monoclinic zirconium oxide, Os replacing Zr, charge -1, spin 1/2, about C1 symmetry, nucleus: Zr with 7 O at 2.04 to 2.29 Å, 3.34 Å from the atom with the most spin by HSE06 (remark: not checked against measurements) -> ⁹¹Zr nuclear quadrupole coupling constant (NQCC) -25.9 MHz, quadrupole asymmetry parameter 0.24
ordered Hf0.5Zr0.5O2 in Pc, No. 7, Y–W defect pair (Y(Hf)–W(Hf)), polar orthorhombic phase, Hf and Zr in alternate (001) planes, charge -1, spin 1, about C1 symmetry, nucleus: Zr with 7 O at 2.04 to 2.31 Å, 3.43 Å from the atom with the most spin by r2SCAN on HSE06 geometries (remark: not checked against measurements) -> ⁹¹Zr nuclear quadrupole coupling constant (NQCC) -19.1 MHz